Calculated properties

Within r2SCAN, Cu2Al2SeS3 (space group C2, No. 5) (remark: signs depend on the cell's orientation) is found to have a SHG coefficient d16 of -4.81 pm/V, a SHG coefficient d22 of -3.43 pm/V, a SHG coefficient d23 of 3.29 pm/V and a SHG coefficient d14 of 0.97 pm/V.